Formula  Symmetry  Theory  Largest atomic spin magnetic moment [μB]
Na2Li4MnCl8  #139  DFT-HSE06  4.500